Computed values

[r²SCAN] fluorite CoSi2(111)/CoSi2(111) interface (Si termination on both sides) with 11.4 × 10¹⁴ Cl atoms/cm², bottom to top, close-packed rows parallel, leads twinned (remark: an idealized interface): ⟨q_Bader⟩ of interlayer Cl = -0.71 e, shortest Cl-Si contact = 2.08 Å, shortest Cl-Co contact = 2.38 Å